Simulation summary

Compound	System	Theory	Remark	Ionization potential change ΔI compared with the bare slab (bulk valence band top to vacuum level, both faces averaged) [eV]
a free-standing (100) film of 6 cation layers cut from non-polar orthorhombic (Pbcn) Hf0.5Zr0.5O2	indexed on a 4.9 × 5.7 × 5.2 Å cell, Hf and Zr in alternate planes, with 2 H2O taken up on each face per 30 Å² cell	r2SCAN+rVV10	not checked against measurements; the bare film is only metastable; sensitive to the arrangement of H	-0.43
t-HfO<sub>2</sub> (101) slab in vacuum (P42/nmc, 5 cation layers)	top and bottom surfaces each with 4 O swapped for as many NH per 45 Å², Miller indices of the 3.6 × 3.6 × 5.2 Å cell	r2SCAN+rVV10	not checked against measurements; the bare film is only metastable; it may have no barrier to the lower form; sensitive to the arrangement of H; only metastable	-1.64